Computed values

Crystal; Space group; System; Theory; Remark; Result
V5WRu4; P4/mmm; (110) surface, 8.5 Å film; HSE06 hybrid DFT; -; density of states within about 0.2 eV of the Fermi level 0.607 states/eV per atom
BaPd₂Au; R3̄m; (112̄0) face, 9.2 Å slab; SCAN+rVV10; -; density of states within about 0.2 eV of the Fermi level 0.385 states/eV per atom
IrPdZnSn; I4̄m2; (100) face, 12.4 Å slab; MS0; -; density of states within about 0.2 eV of the Fermi level 0.381 states/eV per atom
CaPt4Ge2; P42/mnm; (001) surface, 9.8 Å film; GGA-PBEsol; doubtful; density of states within about 0.2 eV of the Fermi level 0.411 states/eV per atom
RhSn₄; Ccce; (110) face, 5.5 Å slab; MS-PBEl; -; density of states within about 0.2 eV of the Fermi level 0.480 states/eV per atom
Ni₃Cu₅In₄; P3̄m1; (101̄0) face, 11.1 Å slab; r2SCAN+rVV10; -; density of states within about 0.2 eV of the Fermi level 0.489 states/eV per atom
IrPdSi2; P21/m; (110) surface, 8.8 Å film; GGA-PBEsol; -; density of states within about 0.2 eV of the Fermi level 0.452 states/eV per atom
NbNiSi₂; P4/nmm; -; HSE06 hybrid DFT; -; "density of states within about 0.2 eV of the Fermi level 0.259 states/eV per atom; spin polarisation near the Fermi level -15.44 %; largest spin moment on one atom 0.548 μB"